First-principles data

## Li₂MgPuSe₄ [P2/m]
DFT (r2SCAN) results
net magnetic moment μ: 0.00 Bohr magnetons per atom

## Ti4CoGa [P4/mcc]
DFT (r2SCAN) results
electron occupation of the 3d subshell per titanium atom: 2.9
E_F-referenced center of mass of the occupied Ti 3d partial DOS: -1.28 eV
electron occupation of the 3d subshell per cobalt atom: 7.9
E_F-referenced center of mass of the occupied Co 3d partial DOS: -2.32 eV
electron occupation of the 4s subshell per gallium atom: 1.1
E_F-referenced center of mass of the occupied Ga 4s partial DOS: -6.67 eV